Calculated properties

antipolar Pbca phase of HfO2, clamped to the polar phase's (001) plane at +3% biaxial strain, in its own lowest orientation | r²SCAN+rVV10 | mean Bader charge of Hf 2.73 e | mean Bader charge of O -1.37 e
t-Hf0.5Zr0.5O2 (P42/nmc), clamped to the polar phase's (011) plane at +1% biaxial strain, in its own lowest orientation, one quasi-random Hf16Zr16O64 cell | r²SCAN+rVV10 | mean Bader charge of Hf 2.73 e | mean Bader charge of Zr 2.69 e | mean Bader charge of O -1.36 e
HfO2 in the polar orthorhombic phase (space group Pca2_1, No. 29) with uncompensated V_O on 1.56% of O sites, (111) film at 0% biaxial strain, Hf32O63 cell | r²SCAN+rVV10 | mean Bader charge of Hf 2.69 e | mean Bader charge of O -1.37 e